{"compound": "In2Bi3Sb (indium bismuth antimonide)", "space_group": "P-6m2", "system": "uniaxially strained by -4.5% along [0001]", "method": "DFT (LDA)", "calculated band gap [eV]": 0.00}
{"compound": "OCl2", "space_group": "I41/amd", "system": "at 0.5 GPa", "method": "rev-vdW-DF2", "calculated band gap [eV]": 0.76}